Computed values

1. wurtzite AlN (space group P63mc), (O_N + O_N) complex, charge -1, spin 1/2, about C1 symmetry, nucleus: Al with 4 N at 1.87 to 1.90 Å, 3.2 Å from the atom with the most spin: DD-PBE0 on HSE06 geometries (remark: this charge is never the stable one) quadrupole coupling eQVzz/h of ²⁷Al 2.17 MHz, net spin on the atom (in its Voronoi cell) 0.009 electrons
2. α-Al2O3 (space group R-3c), interstitial Ir, charge +2, spin 1/2, about Ci symmetry, nucleus: Al with 6 O at 1.78 to 2.15 Å, 2.29 Å from the atom with the most spin, mean of 2 alike: PBEsol on HSE06 geometries quadrupole coupling eQVzz/h of ²⁷Al -4.97 MHz, net spin on the atom (in its Voronoi cell) -0.001 electrons